Computed values

MgNi₄S₈ in R3̄m, Sn dopant on a Ni site (site 2 of 2), on 1 of 8 sublattice sites
functional: DFT (PBEsol)
remark: doubtful
electronic density of states near the Fermi level (within about 0.4 eV): 0.505 states/eV per atom
degree of spin polarisation around EF: 5.09 %

ScAuGe in P6₃mc
functional: DFT (PBEsol)
remark: doubtful: the average over energy may be far from the value at the Fermi level itself, and can even change the other way
electronic density of states near the Fermi level (within about 0.4 eV): 0.348 states/eV per atom

PdPtSTe in Pmm2
functional: DFT (PBE)
remark: doubtful
electronic density of states near the Fermi level (within about 0.4 eV): 0.219 states/eV per atom

Cu3SbSe4 in I-42m
functional: DFT (PBE)
electronic density of states near the Fermi level (within about 0.4 eV): 0.443 states/eV per atom

ZrTi3Si4 in Pm, neutral Ti-on-Zr antisite, 32-atom cell
functional: DFT (PBE)
electronic density of states near the Fermi level (within about 0.4 eV): 0.424 states/eV per atom

Nb in Im-3m
functional: WC
remark: doubtful
electronic density of states near the Fermi level (within about 0.4 eV): 1.393 states/eV per atom

RbTiPBr2 in P-6m2
functional: DFT (PBEsol)
electronic density of states near the Fermi level (within about 0.4 eV): 0.303 states/eV per atom

AlB2-type HfB₂ in P6/mmm, neutral H interstitial, 24-atom supercell
functional: DFT (PBE)
electronic density of states near the Fermi level (within about 0.4 eV): 0.127 states/eV per atom

NbMo3S8 in Pmm2, V substituting for Mo (site 1 of 3), 1 in 6
functional: revTPSS
remark: doubtful
electronic density of states near the Fermi level (within about 0.4 eV): 0.352 states/eV per atom

D019 MoRh3 in P63/mmc
functional: PW91
electronic density of states near the Fermi level (within about 0.4 eV): 0.840 states/eV per atom

WTi3C4 in R-3m, Zr substituting for Ti (site 2 of 2), 1 in 12
functional: DFT (PBE)
electronic density of states near the Fermi level (within about 0.4 eV): 0.287 states/eV per atom

Fe₂CoNiB₄ in Pm, Mo dopant on a Fe site (site 1 of 2), on 1 of 8 sublattice sites
functional: r2SCAN meta-GGA
remark: doubtful
electronic density of states near the Fermi level (within about 0.4 eV): 0.466 states/eV per atom
degree of spin polarisation around EF: -10.21 %
net spin magnetic moment per cell: 9.029 μ_B
highest spin magnetic moment among all atomic sites: 1.883 μ_B

FeI2 in P-3m1, neutral H interstitial, 27-atom cell
functional: rVV10
electronic density of states near the Fermi level (within about 0.4 eV): 0.896 states/eV per atom
degree of spin polarisation around EF: -82.66 %
net spin magnetic moment per cell: 35 μ_B
highest spin magnetic moment among all atomic sites: 3.396 μ_B

LaYPd₅Zn₅ in P3m1
functional: DFT (PBE)
electronic density of states near the Fermi level (within about 0.4 eV): 0.416 states/eV per atom

In₂MnFeO₆ in P6̄m2, Cl dopant on an O site (next to 1 Fe and 3 In), doped with 16.7% chlorine
functional: PBEsol+U
remark: not the ground state; doubtful
electronic density of states near the Fermi level (within about 0.4 eV): 0.189 states/eV per atom
degree of spin polarisation around EF: 18.55 %

LaNiBN in P4/nmm, S dopant on a N site, doped with 12.5% sulfur
functional: AM05
electronic density of states near the Fermi level (within about 0.4 eV): 0.414 states/eV per atom